rev-vdW-DF2 predicts that the band of the N-C stretch of CH2 bonded to C and N (mixed with the N-C stretch of CH3 bonded to N; the higher in wavenumber of 2 such; 2 modes per cell) at the reacting site after the step Hf(NEtMe)4 → Hf(NEtMe)3* + NEtMe* on p(2×2) buckled-dimer reconstruction of clean Si(100) (supercell cross-section 1.2 nm²) (remark: not checked against measurements; the product may have lower forms) has an infrared intensity (per cell, field normal to the surface) of 15 km/mol.
PBEsol gives the band of the bend of OH bonded to two Al (one mode per cell) at the reacting site after the step O-H* + SiH3(NSi2H6) → O-SiH3* + disilazane on hydroxylated α-Al2O3(0001), with 15.3 bridging OH per nm² (1.4 nm² cell) (remark: not checked against measurements; the product may have lower forms; rough, from few k-points) an infrared intensity (per cell, summed over both in-plane directions) of 100 km/mol.